Simulation summary

Calculations on FeAl₂Ge in #36 with r2SCAN meta-GGA yield a density ρ of 5.30 g/cm³, a cohesive energy of 4.01 eV/atom and a DOS at the Fermi level of 0.27 per eV per atom. Calculations on ZnNi2ZrO5 in P21/c with r²SCAN+U yield an E_f of -2.14 eV/atom.